First-principles data

Crystal; Symmetry; Functional; Result
orthorhombic Ca2InAlO5; Cmc21; DFT-r2SCAN; r²SCAN bandgap excluding SOC 3.74 eV
tetragonal CrFe2PtN; P4/mmm; DFT-r2SCAN; "Cr 3d electron count per atom (filled states) 4.8; Cr 3d-band center vs. E_F (occupied states) -2.74 eV; Fe 3d electron count per atom (filled states) 6.5; Fe 3d-band center vs. E_F (occupied states) -3.58 eV; Pt 5d electron count per atom (filled states) 9.1; Pt 5d-band center vs. E_F (occupied states) -3.76 eV"
Rb2AgNbS4; Fddd; r2SCAN+rVV10; "elastic tensor component C44 5.3 GPa; elastic tensor component C55 6.7 GPa; elastic tensor component C66 11.8 GPa"
tetragonal Pd9PtBi2; P4/mmm; DFT-r2SCAN; "ħω_p 2.52 eV; v_F,rms 2.65 ×10⁵ m/s; ρ_0 × λ 23.9 ×10⁻¹⁶ Ω m²; minimum plasma energy ħω_p 2.41 eV; max. plasma freq. 2.73 eV; electrical resistivity times electron mean free path (ρ·λ) for transport along the best axis 20.7 ×10⁻¹⁶ Ω m²"